Calculated properties

formula  symmetry  system  theory  remark  result
SnTeSe4  C2/m  -  HSE06+D3(BJ)  -  effective mass of electrons 0.24 m_0
ordered MgS0.5Se0.5  P-4m2  +1% biaxial strain in the (100) plane  HSE  -  computed minimum direct band gap 3.734 eV
AgHTe  P21/m  on the lattice of NaHTe  GGA-PBEsol  without LO-TO splitting  highest-frequency Γ mode without LO–TO splitting 1771 cm⁻¹
ordered Ta0.5Nb0.5SbO5  Amm2  -  HSE  -  formation energy from the elements -2.0 eV/atom
ordered Cs0.5Rb0.5Cl  P4/mmm  -  GGA-PBEsol  -  lowest optical phonon frequency at Γ (imaginary shown as negative) 43.32 cm⁻¹; average ε∞ 2.870; n∞ (orientational average) 1.694; double refraction (ne − no) -0.002
ordered In0.75Al0.25As0.5Sb0.5  P3m1  +2% uniaxial strain along [0001]  r²SCAN  -  volume per atom 31 Å³/atom
NbSc2KO6  R3  -  r²SCAN  -  total (electronic + ionic) dielectric constant 17
ordered Cd0.6Hg0.4S  R3m  -  HSE  without LO-TO splitting  highest-frequency Γ mode without LO–TO splitting 294 cm⁻¹